Computed values

Be3Pd2La (space group #191); r²SCAN; formation energy per atom -0.38 eV per atom
cuprite (Cu2O); GGA-PBE; formation energy per atom -0.39 eV per atom [observed: formation enthalpy -168.6 kJ/mol (cuprite, 298 K)]
Co6MgP4 (space group #187); GGA-PBE; formation energy per atom -0.64 eV per atom
Ru4WLaGe3 (space group #107); r²SCAN; formation energy per atom -0.46 eV per atom
Au6IBr3 (space group #63); r2SCAN+D4; formation energy per atom -0.04 eV per atom
Ti2SnO6 (space group P42/mnm); r²SCAN; formation energy per atom -2.80 eV per atom
Cr2RbF6 (space group #10); r2SCAN+U; formation energy per atom -2.98 eV per atom
SnNaF3 (space group #161); rev-vdW-DF2; formation energy per atom -2.56 eV per atom